First-principles data

## AuCuSn8 (#21), -0.8% uniaxial strain along [010]
DFT (PBE) results
calculated bandgap: 0.00 eV

## WNb2ReS8 (#25), -3% biaxial strain in the (001) plane
r2SCAN+D3(BJ) results
calculated bandgap: 0.00 eV

## In3Ga2AlP6 (#21)
HSE06+D3(BJ)-ATM results
calculated bandgap: 2.07 eV

## ordered Hf0.5Zr0.5O2 (#65), +1.6% uniaxial strain along [001], other dimensions held
GW (G0W0@PBE) results
calculated bandgap: 5.20 eV